second intermediate state on the reaction path for Si–O bond rupture by HF in water-solvated Si(OSiH₃)₂(OCH₃)-OSiH₃ (cluster model for SiO₂), 3 further explicit waters, etchant at 1 mol/L, associative path; at this point: adduct; B3LYP-D4/C-PCM; Si-O bond distance (bond to the leaving group): 1.966 Å; internuclear separation R(Si–F) of the new bond: 1.680 Å; angle between the newly bound group and the leaving group at the reaction center: 177 deg
the fifth transition state in the aqueous cleavage of the Si-O bond of Si(NHSiH3)2(OH)-OSiH3 (a cluster model of silicon oxynitride) by HF with H3O⁺, 3 further explicit waters, etchant at 1 mol/L, its parts already together, associative path; at this point: Si-O breaks; B3LYP-D4/C-PCM; Si-O bond distance (bond to the leaving group): 2.815 Å; modulus of the imaginary frequency ω_i: 69 cm⁻¹
intermediate formed during Si–O scission of the SiO₂ model cluster Si(OH)₃-OSi(OH)₃ by aqueous NH₃, 3 further explicit waters, etchant at 1 mol/L, associative path; at this point: adduct; B3LYP-D4/C-PCM; Si-O bond distance (bond to the leaving group): 1.736 Å; internuclear separation R(Si–N) of the new bond: 1.982 Å; angle between the newly bound group and the leaving group at the reaction center: 179 deg
third intermediate in the aqueous cleavage of the Si-O bond of Si(OH)F2-OSiH3 (a cluster model of SiO2) by F⁻ with NH4⁺, 3 further explicit waters, etchant at 1 mol/L, its parts already together, associative path; at this point: adduct; B3LYP-D4/C-PCM; Si-O bond distance (bond to the leaving group): 2.011 Å
the second transition state in the aqueous cleavage of the Si-O bond of Si(OH)3-OH by H3PO4, 3 further explicit waters, etchant at 1 mol/L, associative path; at this point: H transfer; B3LYP-D4/C-PCM; Si-O bond distance (bond to the leaving group): 1.812 Å; modulus of the imaginary frequency ω_i: 573 cm⁻¹
second transition state in the aqueous cleavage of the Si-O bond of SiH3-OH by HF, 3 further explicit waters, etchant at 1 mol/L, associative path; at this point: 2 H transfers; B3LYP-D4/C-PCM; Si-O bond distance (bond to the leaving group): 1.875 Å; modulus of the imaginary frequency ω_i: 284 cm⁻¹
second transition state in the aqueous cleavage of the Si-O bond of Si(CH3)(OH)2-OH (a cluster model of a low-k organosilicate) by H3PO4, 3 further explicit waters, etchant at 1 mol/L, associative path; at this point: Si-O breaks; B3LYP-D4/C-PCM; Si-O bond distance (bond to the leaving group): 2.388 Å; modulus of the imaginary frequency ω_i: 87 cm⁻¹
gas-phase reaction Si(OCH3)3(CH2CH2CH3) + cyclo[OSiH2OSiH2] → Si(OCH3)2(CH2CH2CH3)(OSiH2OSiH2OCH3), second reactant: a molecular model of a siloxane ring of two Si; surface modeled: silica; ωB97X-D3(BJ); reacting Si-O bond length in reactant 1: 1.64 Å; BO_Mayer(Si–O) of the reacting bond in reactant 1: 1.21; Hirshfeld charge of Si in the first reactant: 0.51 e; reacting Si-O bond distance in reactant 2: 1.68 Å; Mayer bond index for the Si-O bond that reacts in the second reactant: 1.06; q(Si) (Hirshfeld, reacting atom of reactant 2): 0.5 e
reaction of SiCl(CH₃)₃ with CH₃OH to form Si(CH₃)₃(OCH₃) and HCl in the gas phase; ωB97X-D3(BJ); Si-O distance (new bond, first product): 1.66 Å; Mayer bond order (MBO) of the newly formed Si–O bond in the first product: 1.12; first product's Hirshfeld charge on silicon: 0.43 e; new H–Cl bond length in the second product: 1.28 Å; MBO of the newly formed H–Cl bond in product 2: 0.99
the first transition state in the aqueous cleavage of the Si-O bond of Si(CH3)(OH)2-OSiH3 (a cluster model of a low-k organosilicate) by water (helped by H2SO4), 3 further explicit waters, etchant at 1 mol/L, its parts already together, associative path; at this point: Si-O forms; B3LYP-D4/C-PCM; Si-O bond distance (bond to the leaving group): 1.724 Å; modulus of the imaginary frequency ω_i: 123 cm⁻¹; length of the forming Si–O bond: 2.313 Å; forming bond–leaving group bond angle: 172 deg
second transition structure along the aqueous reaction pathway for water-induced Si–O scission in SiO₂ modeled as a Si(OH)F₂-OSi(OH)₃ cluster, 3 further explicit waters, in pure water, associative path; at this point: H transfer; B3LYP-D4/C-PCM; Si-O bond distance (bond to the leaving group): 1.651 Å; modulus of the imaginary frequency ω_i: 334 cm⁻¹
first activated complex formed as HF splits the silicon–oxygen bond of Si(OSiH₃)₃-OH (a cluster mimicking SiO₂) in aqueous solution, 3 further explicit waters, etchant at 1 mol/L, associative path; at this point: Si-F forms and 2 H transfers; B3LYP-D4/C-PCM; Si-O bond distance (bond to the leaving group): 1.663 Å; modulus of the imaginary frequency ω_i: 159 cm⁻¹; length of the forming Si–F bond: 2.101 Å; forming bond–leaving group bond angle: 81 deg